First-principles data

Mg$_6$Rh$_5$ (#71) by r2SCAN => reflectance at a wavelength of 450 nm 52 %, reflectance at a wavelength of 550 nm 59 %, reflectance at a wavelength of 633 nm 61 %, reflectance at a wavelength of 650 nm 60 %
TlMnSeF$_2$ (#123) by r2SCAN => reflectance at a wavelength of 450 nm 51 %, reflectance at a wavelength of 550 nm 37 %, reflectance at a wavelength of 633 nm 30 %, reflectance at a wavelength of 650 nm 29 %
Zr$_2$IrAl (#11) by r2SCAN => reflectance at a wavelength of 450 nm 45 %, reflectance at a wavelength of 550 nm 51 %, reflectance at a wavelength of 633 nm 52 %, reflectance at a wavelength of 650 nm 52 %
TiNb2Ga (P4/mmm) by r2SCAN => reflectance at a wavelength of 450 nm 56 %, reflectance at a wavelength of 550 nm 57 %, reflectance at a wavelength of 633 nm 61 %, reflectance at a wavelength of 650 nm 61 %
Ba2Ag4ZnGa3 (P-4m2) by r2SCAN => reflectance at a wavelength of 450 nm 64 %, reflectance at a wavelength of 550 nm 69 %, reflectance at a wavelength of 633 nm 67 %, reflectance at a wavelength of 650 nm 68 %
LaSnTe (#129) by r2SCAN+rVV10 => reflectance at a wavelength of 450 nm 37 %, reflectance at a wavelength of 550 nm 29 %, reflectance at a wavelength of 633 nm 34 %, reflectance at a wavelength of 650 nm 36 %
Pd$_6$SbAs$_2$ (#12) by r2SCAN => reflectance at a wavelength of 450 nm 54 %, reflectance at a wavelength of 550 nm 59 %, reflectance at a wavelength of 633 nm 62 %, reflectance at a wavelength of 650 nm 62 %
TaNbS (#129) by r2SCAN => reflectance at a wavelength of 450 nm 44 %, reflectance at a wavelength of 550 nm 52 %, reflectance at a wavelength of 633 nm 56 %, reflectance at a wavelength of 650 nm 57 %
Nb$_2$AuGa (#123) by r2SCAN => reflectance at a wavelength of 450 nm 48 %, reflectance at a wavelength of 550 nm 52 %, reflectance at a wavelength of 633 nm 55 %, reflectance at a wavelength of 650 nm 56 %
CaAg$_5$Ga$_7$ (#44) by r2SCAN => reflectance at a wavelength of 450 nm 69 %, reflectance at a wavelength of 550 nm 72 %, reflectance at a wavelength of 633 nm 73 %, reflectance at a wavelength of 650 nm 73 %
Hg$_4$Te$_3$S (#160) by r2SCAN+rVV10 => reflectance at a wavelength of 450 nm 33 %, reflectance at a wavelength of 550 nm 37 %, reflectance at a wavelength of 633 nm 38 %, reflectance at a wavelength of 650 nm 37 %
YbPt (#62) by r2SCAN => reflectance at a wavelength of 450 nm 49 %, reflectance at a wavelength of 550 nm 51 %, reflectance at a wavelength of 633 nm 53 %, reflectance at a wavelength of 650 nm 53 %